When a neutral F-site vacancy (V<sub>F</sub>) in LiRuF<sub>6</sub> (space group P312, No. 149) (24-atom cell) is calculated with r2SCAN, the theoretical widest band gap in the vicinity of the Fermi level is 0.727 eV and the theoretical E<sub>gap</sub> (HOMO-LUMO) is 0.181 eV.
We ran r2SCAN on a (100)-oriented Ni<sub>2</sub>Si surface (space group P4/nmm, No. 129) (15.3 Å film) and found that its γ<sub>surf</sub> is 2.01 J/m².